Computed values

Crystal	Symmetry	Theory	Calculated band gap [eV]
ordered SnWS1.5Se2.5	P3m1, no. 156	HSEsol	0.00